Simulation summary

At the DFT-PBEsol level, FrSr2F5 [I4/mmm] shows a calculated smallest direct gap of 5.681 eV.